DFT results

Compound  Symmetry  Case  Method  Remark  Result
Ni4AlGe  Pmc21  -  TM  -  density of states within about 0.4 eV of the Fermi level 0.536 states/eV per atom
TaMoN  P4/nmm, #129  substitutional Se impurity at the N site (Se_{N}), 6.25% Se  hybrid DFT (HSE06)  -  density of states within about 0.4 eV of the Fermi level 0.233 states/eV per atom
Y₂HfO₅(001) slab  Cmcm, #63  5.4 Å film  DFT (r2SCAN)  -  ionization energy 4.15 eV
A15 Nb₃Ir  -  substitutional Mn impurity at the Ir site (Mn_{Ir}), 1 in 8  mBEEF  -  density of states within about 0.4 eV of the Fermi level 0.673 states/eV per atom
Ba₂SrEuPd₄Zn₄  C2/m, #12  -  MACE-MPA-0 (machine-learned potential)  -  shear modulus (Hill average) 17.88 GPa; Young's modulus (Hill average) 47.16 GPa; highest zone-centre vibration of the computed cell 156.7 cm⁻¹; Poisson's ratio (Hill average) 0.319; longitudinal speed of sound in a polycrystal 3.215 km/s; transverse speed of sound in a polycrystal 1.658 km/s
Pt4GaSi  P4/mmm  neutral Si-on-Pt antisite, 24-atom cell  DFT (r2SCAN)  -  density of states within about 0.4 eV of the Fermi level 0.334 states/eV per atom
K₂BaCr₂O₈  R3̄m, #166  substitutional Mo impurity at the Cr site (Mo_{Cr}), 1 in 4  DFT (r2SCAN)  -  lattice constant a 5.787 Å; lattice constant c 21.50 Å; mean distance from the doped site to its 4 nearest neighbours 1.768 Å; change in volume per atom 2.553 %
MgZrTiO₅(100) slab  C2/m, #12  10.0 Å film  DFT (r2SCAN)  -  surface energy 1.45 J/m2
VMn₃Te₈  -  substitutional Ga impurity at the Mn site (Ga_{Mn}) in a sheet, 1 in 9  optB88-vdW  doubtful: it includes the strain energy of another functional's geometry  substitution energy 0.32 eV
AgAlGeS₄  I4̄, #82  neutral missing Al atom (V_{Al}), 35-atom cell, from the pure elements  hybrid DFT (HSE06)  doubtful: it includes the strain energy of another functional's geometry  formation energy 7.66 eV
PtNi₂Cu₃  Cm, #8  -  DFT (r2SCAN)  -  volume 11.8 Å³/atom
NdRh₂B₂C(100) slab  I4/mmm, #139  5.7 Å film  DFT (PBEsol)  -  work function 4.11 eV